Relaxed structures from a DFT study of SiMe3Cl adsorbed on fluorinated hexagonal La2O3(0001), with 15.0 F per nm²

They can include metastable forms and reference structures, such as a clean host or a free molecule. Learned potentials proposed many of the starting structures, and made any amorphous part.

A slab (C3ClF18H9La36O45Si), relaxed in r2SCAN+rVV10 with the first 45 atoms held:
113
Lattice="11.7859 0 0 -5.893 10.2069 0 0 0 32" pbc="T T F"
O 1.963 1.134 5
O 5.891 1.134 5
O 9.82 1.134 5
O -0.001 4.536 5
O 3.927 4.536 5
O 7.856 4.536 5
O -1.966 7.938 5
O 1.963 7.938 5
O 5.891 7.938 5
La -0.001 2.267 5.603
La 3.928 2.267 5.603
La 7.856 2.267 5.603
La -1.965 5.67 5.603
La 1.963 5.67 5.603
La 5.892 5.67 5.603
La -3.93 9.072 5.603
La -0.001 9.072 5.603
La 3.928 9.072 5.603
O 3.926 0 7.106
O 7.855 0 7.106
O 11.784 0 7.106
O 1.962 3.402 7.106
O 5.891 3.402 7.106
O 9.82 3.402 7.106
O -0.002 6.805 7.106
O 3.926 6.805 7.106
O 7.855 6.805 7.106
La 1.96 1.131 8.585
La 5.888 1.131 8.585
La 9.817 1.131 8.585
La -0.005 4.533 8.585
La 3.924 4.533 8.585
La 7.853 4.533 8.585
La -1.969 7.936 8.585
La 1.96 7.936 8.585
La 5.888 7.936 8.585
O -0.004 2.265 9.241
O 3.924 2.265 9.241
O 7.853 2.265 9.241
O -1.968 5.668 9.241
O 1.96 5.668 9.241
O 5.889 5.668 9.241
O -3.933 9.07 9.241
O -0.004 9.07 9.241
O 3.924 9.07 9.241
O 2.005 1.105 10.955
O -2.033 7.898 10.977
O 5.873 7.995 10.974
O 9.705 1.04 11.114
O 5.892 1.279 11.119
O 3.964 4.525 11.148
O 7.94 4.477 11.144
O -0.012 4.566 11.119
O 1.982 7.909 11.13
La 0.023 2.176 11.748
La 7.881 2.249 11.742
La 3.817 2.258 11.672
La 1.967 5.637 11.749
La -1.914 5.738 11.717
La 5.971 5.788 11.717
La 3.938 8.983 11.694
La -3.933 9.089 11.728
La -0.099 9.097 11.743
O 1.746 3.016 13.178
O -0.297 7.207 13.215
O 4.463 6.734 13.262
O -4.075 7.235 13.376
O -2.14 10.016 13.369
O -5.582 10.206 13.394
O -1.299 2.852 13.545
O 1.164 9.94 13.532
F 6.207 4.352 13.672
F 4.324 2.55 14.076
F -2.138 5.336 14.217
O 1.942 5.708 14.153
F 3.661 9.212 14.158
F 7.838 2.397 14.31
La -2.078 7.808 14.741
La 2.171 1.197 14.757
La 0.159 4.297 14.824
La 5.834 8.135 14.774
La 3.983 4.921 14.907
La 1.606 7.91 14.852
La 5.92 1.005 15.126
La 9.947 1.218 15.119
La 7.798 4.554 15.592
F -3.908 9.139 15.638
F 0.234 2.103 15.862
F 2.331 3.583 15.921
F 5.936 5.986 15.9
F -0.14 6.401 15.923
F -0.286 8.99 15.893
F 3.558 7.075 15.98
F 7.957 0.328 16.189
F 5.935 3.228 16.164
F 3.899 0.911 16.284
F 9.686 3.361 16.284
F 5.195 9.779 16.311
F -3.179 6.545 16.407
H -4.61 8.023 17.719
H 5.683 7.311 18.37
H -1.898 6.804 18.498
C 6.666 7.707 18.629
Cl 7.419 4.556 18.673
H 6.513 8.597 19.246
C -2.277 6.829 19.52
Si 7.69 6.474 19.56
H -2.085 7.825 19.93
H -1.72 6.104 20.116
H 6.002 5.977 21.296
C 7.063 6.234 21.293
H 7.607 5.441 21.808
H 7.187 7.157 21.864

A slab (C3ClF18H9La36O45Si), relaxed in r2SCAN+rVV10 with the first 45 atoms held:
113
Lattice="11.7859 0 0 -5.893 10.2069 0 0 0 32" pbc="T T F"
O 1.963 1.134 5
O 5.891 1.134 5
O 9.82 1.134 5
O -0.001 4.536 5
O 3.927 4.536 5
O 7.856 4.536 5
O -1.966 7.938 5
O 1.963 7.938 5
O 5.891 7.938 5
La -0.001 2.267 5.603
La 3.928 2.267 5.603
La 7.856 2.267 5.603
La -1.965 5.67 5.603
La 1.963 5.67 5.603
La 5.892 5.67 5.603
La -3.93 9.072 5.603
La -0.001 9.072 5.603
La 3.928 9.072 5.603
O 3.926 0 7.106
O 7.855 0 7.106
O 11.784 0 7.106
O 1.962 3.402 7.106
O 5.891 3.402 7.106
O 9.82 3.402 7.106
O -0.002 6.805 7.106
O 3.926 6.805 7.106
O 7.855 6.805 7.106
La 1.96 1.131 8.585
La 5.888 1.131 8.585
La 9.817 1.131 8.585
La -0.005 4.533 8.585
La 3.924 4.533 8.585
La 7.853 4.533 8.585
La -1.969 7.936 8.585
La 1.96 7.936 8.585
La 5.888 7.936 8.585
O -0.004 2.265 9.241
O 3.924 2.265 9.241
O 7.853 2.265 9.241
O -1.968 5.668 9.241
O 1.96 5.668 9.241
O 5.889 5.668 9.241
O -3.933 9.07 9.241
O -0.004 9.07 9.241
O 3.924 9.07 9.241
O 2.006 1.103 10.955
O -2.033 7.898 10.977
O 5.874 7.995 10.974
O 9.705 1.04 11.111
O 5.89 1.281 11.118
O 3.964 4.524 11.146
O 7.941 4.477 11.146
O -0.011 4.566 11.121
O 1.982 7.91 11.133
La 0.022 2.174 11.747
La 7.881 2.247 11.743
La 3.816 2.257 11.673
La 1.97 5.638 11.748
La -1.913 5.739 11.719
La 5.97 5.787 11.717
La 3.94 8.983 11.694
La -3.932 9.088 11.73
La -0.101 9.1 11.744
O 1.74 3.008 13.183
O -0.297 7.216 13.218
O 4.461 6.736 13.259
O -4.071 7.231 13.383
O -2.143 10.015 13.372
O -5.582 10.204 13.394
O -1.302 2.85 13.541
O 1.163 9.951 13.53
F 6.201 4.355 13.671
F 4.318 2.552 14.076
O 1.944 5.702 14.148
F -2.132 5.338 14.217
F 3.659 9.218 14.155
F 7.836 2.405 14.31
La 2.17 1.192 14.761
La 0.163 4.292 14.818
La -2.082 7.808 14.752
La 1.605 7.909 14.839
La 5.831 8.138 14.777
La 3.987 4.924 14.917
La 5.919 1.01 15.127
La 9.945 1.22 15.119
La 7.798 4.557 15.584
F -3.913 9.133 15.645
F 0.234 2.102 15.866
F 2.33 3.585 15.925
F 5.945 5.996 15.91
F -0.133 6.405 15.916
F -0.28 8.992 15.89
F 3.556 7.08 15.969
F 7.955 0.349 16.194
F 5.916 3.247 16.157
F 3.9 0.909 16.286
F 9.7 3.372 16.271
F 5.192 9.781 16.311
F -3.155 6.525 16.433
H -1.192 5.716 17.915
Cl 7.471 4.327 18.648
H -3.55 7.59 18.562
H -1.028 4.175 18.779
C -1.241 5.239 18.894
H -0.459 5.678 19.52
C -3.484 7.262 19.599
Si -2.889 5.511 19.693
H 7.319 7.373 20.062
H -2.787 7.921 20.124
C 8.848 4.838 21.425
H 9.147 3.789 21.451
H 7.849 4.919 21.855
H -2.25 5.401 22.062

A slab (C3ClF18H9La36O45Si), relaxed in r2SCAN+rVV10 with the first 45 atoms held:
113
Lattice="11.7859 0 0 -5.893 10.2069 0 0 0 32" pbc="T T F"
O 1.963 1.134 5
O 5.891 1.134 5
O 9.82 1.134 5
O -0.001 4.536 5
O 3.927 4.536 5
O 7.856 4.536 5
O -1.966 7.938 5
O 1.963 7.938 5
O 5.891 7.938 5
La -0.001 2.267 5.603
La 3.928 2.267 5.603
La 7.856 2.267 5.603
La -1.965 5.67 5.603
La 1.963 5.67 5.603
La 5.892 5.67 5.603
La -3.93 9.072 5.603
La -0.001 9.072 5.603
La 3.928 9.072 5.603
O 3.926 0 7.106
O 7.855 0 7.106
O 11.784 0 7.106
O 1.962 3.402 7.106
O 5.891 3.402 7.106
O 9.82 3.402 7.106
O -0.002 6.805 7.106
O 3.926 6.805 7.106
O 7.855 6.805 7.106
La 1.96 1.131 8.585
La 5.888 1.131 8.585
La 9.817 1.131 8.585
La -0.005 4.533 8.585
La 3.924 4.533 8.585
La 7.853 4.533 8.585
La -1.969 7.936 8.585
La 1.96 7.936 8.585
La 5.888 7.936 8.585
O -0.004 2.265 9.241
O 3.924 2.265 9.241
O 7.853 2.265 9.241
O -1.968 5.668 9.241
O 1.96 5.668 9.241
O 5.889 5.668 9.241
O -3.933 9.07 9.241
O -0.004 9.07 9.241
O 3.924 9.07 9.241
O 2.006 1.104 10.955
O -2.033 7.898 10.976
O 5.875 7.995 10.974
O 9.705 1.039 11.111
O 5.89 1.281 11.118
O 3.965 4.524 11.146
O 7.941 4.477 11.146
O -0.011 4.566 11.121
O 1.982 7.91 11.134
La 0.022 2.174 11.746
La 7.881 2.247 11.742
La 3.817 2.258 11.672
La 1.97 5.637 11.748
La -1.913 5.739 11.718
La 5.97 5.787 11.717
La 3.94 8.983 11.694
La -3.932 9.088 11.73
La -0.101 9.1 11.744
O 1.74 3.011 13.181
O -0.298 7.216 13.218
O 4.463 6.736 13.261
O -4.072 7.233 13.384
O -2.144 10.016 13.372
O -5.581 10.205 13.395
O -1.303 2.85 13.539
O 1.165 9.952 13.529
F 6.201 4.357 13.674
F 4.319 2.552 14.076
O 1.944 5.705 14.148
F -2.134 5.339 14.218
F 3.66 9.217 14.155
F 7.836 2.406 14.312
La 2.171 1.193 14.76
La 0.163 4.292 14.816
La -2.081 7.809 14.752
La 1.606 7.91 14.839
La 5.832 8.138 14.777
La 3.986 4.926 14.915
La 5.92 1.011 15.128
La 9.945 1.221 15.117
La 7.798 4.559 15.586
F -3.912 9.135 15.646
F 0.234 2.102 15.863
F 2.33 3.585 15.923
F 5.944 5.996 15.912
F -0.133 6.405 15.914
F -0.279 8.993 15.89
F 3.555 7.08 15.97
F 7.956 0.347 16.193
F 5.917 3.247 16.158
F 3.901 0.91 16.285
F 9.704 3.375 16.267
F 5.191 9.782 16.311
F -3.158 6.528 16.434
H -1.182 5.677 17.895
Cl 7.485 4.316 18.649
H -3.519 7.578 18.585
H -1.004 4.145 18.773
C -1.22 5.21 18.879
H -0.432 5.657 19.493
C -3.447 7.239 19.619
Si -2.86 5.484 19.693
H 7.36 7.349 20.09
H -2.744 7.89 20.145
H 9.179 3.746 21.433
C 8.886 4.797 21.419
H 7.89 4.88 21.857
H -2.204 5.349 22.057

A slab (C3ClF18H9La36O45Si), relaxed in r2SCAN+rVV10 with the first 45 atoms held:
113
Lattice="11.7859 0 0 -5.893 10.2069 0 0 0 32" pbc="T T F"
O 1.963 1.134 5
O 5.891 1.134 5
O 9.82 1.134 5
O -0.001 4.536 5
O 3.927 4.536 5
O 7.856 4.536 5
O -1.966 7.938 5
O 1.963 7.938 5
O 5.891 7.938 5
La -0.001 2.267 5.603
La 3.928 2.267 5.603
La 7.856 2.267 5.603
La -1.965 5.67 5.603
La 1.963 5.67 5.603
La 5.892 5.67 5.603
La -3.93 9.072 5.603
La -0.001 9.072 5.603
La 3.928 9.072 5.603
O 3.926 0 7.106
O 7.855 0 7.106
O 11.784 0 7.106
O 1.962 3.402 7.106
O 5.891 3.402 7.106
O 9.82 3.402 7.106
O -0.002 6.805 7.106
O 3.926 6.805 7.106
O 7.855 6.805 7.106
La 1.96 1.131 8.585
La 5.888 1.131 8.585
La 9.817 1.131 8.585
La -0.005 4.533 8.585
La 3.924 4.533 8.585
La 7.853 4.533 8.585
La -1.969 7.936 8.585
La 1.96 7.936 8.585
La 5.888 7.936 8.585
O -0.004 2.265 9.241
O 3.924 2.265 9.241
O 7.853 2.265 9.241
O -1.968 5.668 9.241
O 1.96 5.668 9.241
O 5.889 5.668 9.241
O -3.933 9.07 9.241
O -0.004 9.07 9.241
O 3.924 9.07 9.241
O 2.006 1.103 10.956
O -2.034 7.901 10.976
O 5.874 7.995 10.976
O 9.705 1.036 11.111
O 5.893 1.28 11.123
O 3.965 4.527 11.147
O 7.939 4.48 11.145
O -0.015 4.568 11.117
O 1.982 7.906 11.132
La 0.02 2.176 11.742
La 3.818 2.259 11.669
La 7.885 2.251 11.739
La 1.966 5.633 11.748
La -1.915 5.742 11.72
La 5.97 5.788 11.72
La 3.938 8.981 11.698
La -3.933 9.089 11.731
La -0.099 9.095 11.744
O 1.738 3.022 13.168
O -0.308 7.211 13.219
O 4.467 6.733 13.27
O 0.305 0 13.392
O -4.074 7.243 13.382
O -2.124 10.035 13.38
O -1.311 2.856 13.53
O 1.175 9.936 13.526
F 6.206 4.367 13.686
F 4.318 2.572 14.071
F -2.145 5.339 14.22
O 1.936 5.712 14.15
F 3.663 9.203 14.162
F 7.829 2.401 14.3
La 2.166 1.204 14.747
La 0.147 4.298 14.815
La -2.084 7.801 14.768
La 5.841 8.135 14.788
La 3.976 4.934 14.91
La 1.599 7.909 14.853
La 5.907 1.004 15.093
La 9.94 1.216 15.104
La 7.798 4.555 15.598
F -3.906 9.157 15.633
F 0.225 2.1 15.847
F 2.31 3.576 15.905
F 5.925 5.983 15.924
F -0.143 6.405 15.916
F -0.292 9.006 15.894
F 3.545 7.077 15.986
F 7.946 0.356 16.187
F 5.938 3.214 16.168
F 3.892 0.973 16.296
F 9.701 3.367 16.263
F 5.185 9.782 16.308
F -3.214 6.545 16.41
H 3.896 3.586 17.707
H 6.784 1.431 18.149
H 4.603 5.192 18.065
H 5.05 1.192 18.428
C 4.318 4.224 18.485
Cl 7.548 4.39 18.684
C 5.973 1.586 18.863
H 3.532 4.408 19.222
Si 5.773 3.386 19.295
H 6.213 0.998 19.751
C 5.745 3.653 21.133
H 5.666 4.713 21.38
H 4.881 3.14 21.565
H 6.644 3.256 21.608
